First-principles data

1. gas-phase dissociative ionization e⁻ + Ti(NMe2)3(O2CH) → Ti(NMe2)3 + O2CH⁺ (rearranged) + 2 e⁻: B2GP-PLYP-D3(BJ)//ωB97X-D3(BJ) (remark: not checked against measurements) thermodynamic energy threshold E_thr at 0 K 12.78 eV
2. MgZnO2 (Pmc21) with Si on 6.25% of the Zn sites (1.3×10²¹ cm⁻³), ordered alloy, periodic array of neutral dopants, at the undoped r2SCAN lattice, no spin-orbit coupling: r2SCAN (remark: the same calculation in HSE06 missed its lab check) calculated dopant-induced band-gap change ΔE_g between host-derived band edges -0.123 eV
3. CH3CH2I(a) → CH2CH2I(a) + H(a) on Ru(0001) precovered with 1.3 2,4-dimethylpentadienyl/nm², 1.59 nm² cell, dmpd: 2,4-dimethylpentadienyl: optB88-vdW//rev-vdW-DF2 (remark: the same calculation in rev-vdW-DF2 missed its lab check on clean surfaces' barriers; the saddle is mainly another motion than the bond's breaking; a reactant or product has no intact minimum; the clean surface's cell may differ in width; the clean surface's value is doubtful; further bonds break past the saddle) transition-state destabilisation relative to the clean surface, both energies referenced to the gas (positive = less stable) 0.18 eV
4. AlSb, interstitial Fe (Fe_i), neutral charge state, spin moment 2 μ_B, defect density 1×10²⁰ cm⁻³: PBEsol (partly with r2SCAN force constants) + T-matrix and Boltzmann transport (remark: the same calculation in r2SCAN missed its lab check; leaves out scattering by the defect's spin or reorientation) lattice thermal conductivity reduction at 300 K 39 %, increase in inverse thermal conductivity at 300 K 16 m K/kW
5. amorphous In-Ga-Zn-O (In:Ga:Zn = 1:3:2), O atom (neighbours Ga at 1.84 Å (which has 4 O), Ga at 1.88 Å (4 O), Ga at 1.98 Å (5 O), In at 2.53 Å (6 O); 2.4 Å from the defect) at an O vacancy (charge +2; the missing O was bonded to 1 In, 2 Ga and 1 Zn; nearest metals In at 2.1 Å, Zn at 2.3 Å, Ga at 2.4 Å, Ga at 2.4 Å and In at 2.8 Å): LAK ΔSCF on r2SCAN geometries (remark: not checked against measurements; a learned potential made the glass; without the cell's charged background, about 0.2 eV higher per unit of positive charge) core-electron binding energy shift ΔCEBE of O 1s from the O mean in the defect-free film 0.79 eV
6. the reaction CH3C(C)(CH2)NH2* → CH3C(CH2)NH2* + C* on Pt(111): RPBE//rev-vdW-DF2 activation energy from the adsorbed reactant 0.43 eV
7. Al vacancy near the SiO2/polar-Al0.25Ga0.75N interfaces, 0.6 Å into the Al0.25Ga0.75N from interface 1, the metal face, (0001), of Al0.25Ga0.75N against SiO2, at a site bonded to 3 N + 1 O: r2SCAN (remark: one site in one model; a metastable level in HSE06; includes a wider rearrangement of the stack; a broken-symmetry spin state; the same calculation in HSE06 missed its lab check) E(+1/0) − E_V, with E_V of Al0.25Ga0.75N 1.19 eV
8. complex of one oxygen vacancy and 2 hydrogen atoms near the interface of orthorhombic-phase HfO2(100) on amorphous SiO2, in orthorhombic HfO2, 0.7 Å from interface 1: r2SCAN (remark: one site in one model; a lower state of another sort isn't counted; not checked against measurements) total detachment energy of 2 H to free atoms at unchanged charge state +2 5.40 eV, binding energy (positive if bound) relative to 2 free H atoms (Fermi level at mid-gap of orthorhombic HfO2) 5.40 eV
9. hydrogen interstitial (H_i) in amorphous In-W oxide with In:W = 14:1, +1 charge state, OH with O bonded to In×3 (2.22/2.24/2.26 Å), d(H···O) = 2.04 Å to the next O: r2SCAN (remark: a learned potential made the glass; this method's wavenumbers just missed their lab check) harmonic ν(O-H) 3587 cm⁻¹, d_O-H 0.973 Å, q_Bader(H) 0.58 e
10. otherwise uncovered (11-20) surface of InN, reaction H2(g) + Cl* → H* + HCl(g) (exchange with a surface group; the molecule's H atom bonds to the surface group's Cl atom, and the rest of the molecule stays on the surface) at a surface In atom, adjacent N-H group, surface supercell of 1.40 nm²: HSE06-D3(BJ)//r2SCAN+rVV10 (remark: not checked against measurements) E_ads of the unreacted molecule (negative = bound) -0.17 eV, reaction energy after desorption of the gaseous product, relative to the separated reactants 1.27 eV
11. amorphous In-Zn-O with In:Zn = 1:1, O atom (bonded to 3 In and 1 Zn; 3.69 Å from the defect) at interstitial H (charge -1; as a hydroxyl; nearest metals Zn at 2.5 Å, In at 2.6 Å, In at 2.8 Å, Zn at 2.8 Å and In at 3.5 Å): HSE06 on r2SCAN geometries (remark: such values missed their lab check; a learned potential made the glass; it may ionize in a larger cell; metals trap two of the electrons, and in HSE06 such forms are almost never as stable as charge +1; includes a lasting rearrangement of the glass) NQCC C_Q for ¹⁷O 3.09 MHz
12. amorphous In-Zn-O with In:Zn = 1:2, O atom (bonded to 1 In and 3 Zn; 2.72 Å from the defect) at an O vacancy holding two H (charge 0; as two H on metals; the missing O was bonded to 1 In and 3 Zn; nearest metals Zn at 1.9 Å, Zn at 2.0 Å, In at 2.1 Å, Zn at 2.7 Å and Zn at 2.9 Å): r2SCAN (remark: such values missed their lab check; a learned potential made the glass) NQCC C_Q for ¹⁷O -3.16 MHz, asymmetry parameter η of the electric field gradient tensor 0.59
13. Mg at the Σ19 (331)[1-10] symmetric tilt grain boundary in fcc Al, substituting for Al 1.3 Å from the boundary plane, one solute atom per 0.87 nm²: r2SCAN (remark: this method missed its lab check) segregation energy from substitutional solution in bulk aluminum (negative when the solute is bound) 0.11 eV
14. beta-Si3N4, Al–H defect pair (Al_Si–H_i), overall spin moment 0 μB when the defect charge is 0, 1 μB when it is -1, metastable arrangement when it is 0: r2SCAN (remark: one charge is never the lowest (negative U); this method missed its lab check) trap level E_t − E_v (0/1-) 3.77 eV, trap depth E_c − E_t (0/1-) 1.22 eV
15. gaseous MnCp(CO)(PH3), name: carbonyl(cyclopentadienyl)(phosphine)manganese: ωB97M-V without VV10//ωB97X-D3(BJ) (remark: a ground state's spin is unsure) μ_tot 3.34 D
16. amorphous In-Ga-O with In:Ga = 1:5, O atom (bonded to 3 Ga; to 4 Ga without the defect; 2.93 Å from the defect) at an O vacancy holding two H (charge +2; as one H on metal and a hydroxyl; the missing O was bonded to 3 Ga; nearest metals Ga at 1.8 Å, Ga at 2.1 Å, Ga at 2.1 Å, Ga at 3.1 Å and Ga at 3.6 Å): r2SCAN (remark: such values missed their lab check; a learned potential made the glass) NQCC C_Q for ¹⁷O 5.62 MHz, asymmetry parameter η of the electric field gradient tensor 0.23
17. NbOI2-type phase of monolayer NbOI2, at +4% strain along the halogen-bridged axis with the other axis held, uniform polarization reversal at fixed lattice, s is the path length over all atoms: r2SCAN+rVV10 (remark: not checked against measurements) metal polar displacement along the M–O chain axis at s = 0.04 Å 0.09 Å, metal polar displacement along the M–O chain axis at s = 0.07 Å 0.07 Å, metal polar displacement along the M–O chain axis at s = 0.11 Å 0.05 Å, metal polar displacement along the M–O chain axis at s = 0.16 Å 0.02 Å, metal polar displacement along the M–O chain axis at s = 0.2 Å 0.00 Å
18. MoSi2 (space group I4/mmm), Os on Si's site: PBEsol on r2SCAN geometries (remark: not checked against measurements; may not be converged with the cell's size) solution energy of Os relative to bulk Os and bulk Si 4.19 eV
19. gaseous Cu(MeCp)2, name: bis(methylcyclopentadienyl)copper: PBE0-D3(BJ)//ωB97X-D3(BJ) (remark: not checked against measurements; the double hybrid and the other functionals disagree) vertical detachment energy of the anion 2.51 eV
20. a-InGaZnO4 (low density, 5.53 g/cc), In atom (neighbours O at 2.12, 2.15 and 2.17 Å; H at 1.78 Å; nearest metal Ga at 3.34 Å; 1.78 Å from the defect) at an O vacancy with one H 2.6 Å away (charge 0; as H on metal; the missing O was bonded to 4 In; the metals nearest to the vacant site are In at 2.1 Å, In at 2.2 Å, In at 2.6 Å, In at 2.7 Å and Ga at 3.6 Å): r2SCAN (remark: a learned potential made the glass; this form is never the stable one in HSE06) integrated s spin density within the atom's PAW sphere 0.022 electrons, spin-up minus spin-down p occupancy of the atom's PAW sphere 0.061 electrons, l = 2 spin population in the atom's PAW augmentation sphere 0.008 electrons
21. θ-Al2O3 (space group C2/m), F–F defect pair (FO–FO), charge +1, spin 1/2, on the O site with 3 Al at a mean 1.83 Å and the O site with 3 Al at a mean 1.79 Å, about C1 symmetry, nucleus: O with 4 Al at 1.79 to 2.00 Å, 3.27 Å from the atom with the most spin: DD-PBE0 on HSE06 geometries (remark: this charge is never the stable one) ¹⁷O isotropic hyperfine coupling constant -47.5 MHz, axial component of the ¹⁷O hyperfine tensor, (A∥ − A_iso)/2 -5.39 MHz, nuclear quadrupole coupling constant of ¹⁷O -1.03 MHz, Voronoi atomic spin population ρ 0.042 electrons
22. CHOH adsorbate on the Ir(111) slab with a pre-existing adlayer of 1.9 Cp rings/nm², supercell area of 1.61 nm²: rev-vdW-DF2 (remark: the layer has a lower arrangement that the search missed) nearest-neighbour C_ads–Ir_surf distance 1.90 Å, d_C–H of the adsorbed species 1.10 Å, d_C–O of the adsorbed species 1.32 Å, d_O–H of the adsorbed species 1.00 Å
23. β-ZrF4 (100) facet, ligand transfer F* + In(CH3)3 → CH3* + InF(CH3)2, which hands CH3 to a top Zr atom (originally bonded to 6 F), 1.54 nm² supercell: ωB97M-V//r2SCAN+rVV10 (remark: not checked against measurements) energy of the most stable bound state found, relative to the separated reactants -1.42 eV, reaction energy from the deepest bound state found to the separated products 2.53 eV
24. InP, Cd–Cd defect pair (CdIn–CdIn), charge -1, spin 1/2, about C2v symmetry, nucleus: P with 3 In at 2.54 to 2.55 Å and 1 Cd at 2.58 Å, 4.14 Å from the atom with the most spin, mean of 2 alike: HSE06 (remark: probably depends on the cell's size) Voronoi atomic spin population ρ 0.104 electrons, PAW-sphere s spin population of the atom 0.004 electrons, site-projected net spin of p character (PAW sphere) 0.059 electrons